Calculated properties

Crystal  Symmetry  Theory  Volume [Å³ per atom]
cobalt titanium niobium sulfide (CoTiNb2S6)  P6322, no. 182  r2SCAN  17.4